First-principles data

RbCa2TaO5 (Immm)
functional: PBEsol
remark: without LO-TO splitting
ω<sub>max</sub>(Γ): 727 1/cm

PdTaSi (P-62m)
functional: MACE-MPA-0 (machine-learned potential)
volume: 15.0 Å³/atom